Computed values

a lone Ru adatom on an Ir-doped Ru(0001) surface (1/4 of top-layer sites substituted) was studied in r2SCAN+rVV10 (remark: functionals disagree on its spin; the added element's arrangement is assumed), where its d_min(adatom–Ru) at the lowest-energy adsorption site equals 2.38 angstrom, its Δz from the clean surface's topmost atom, at the most stable binding site equals 1.70 angstrom, its net Bader charge at the lowest-energy adsorption site equals 0.03 e and its absolute value of the Hirshfeld-projected spin moment on the adatom, most stable site equals 1.25 Bohr magnetons.